Calculated properties

* V5Mo (space group C2/m), (0 1 0) slab, 8.5 Å film: DFT (PBEsol) work function 4.80 eV
* chalcopyrite MgSiP2, point defect Sr_Mg, 1 in 10: DFT (r2SCAN) substitution energy 0.16 eV
* Cu3Si2 (space group R-3m): DFT (r2SCAN) lattice constant a 2.682 Å, lattice constant c 29.40 Å
* SnHfSe3 (space group P21/m): optB88-vdW calculated band gap 0.17 eV
* FePd3Pt (space group Cm): MACE-MPA-0 (machine-learned potential) formation energy -0.11 eV per atom
* TiNbGe (space group P4/nmm), point defect Mn_Ti, 1 in 8: hybrid DFT (HSE06) substitution energy 2.01 eV
* MnFe2Ni2 (space group P4/mmm), (110) surface, 6.9 Å film: hybrid DFT (HSE06) density of states within about 0.2 eV of the Fermi level 0.213 states/eV per atom, spin polarisation near the Fermi level 26.15 %, largest spin moment on one atom 4.344 μB
* BaVAsO6 (space group P312): hybrid DFT (HSE06) electron effective mass 1.05 electron masses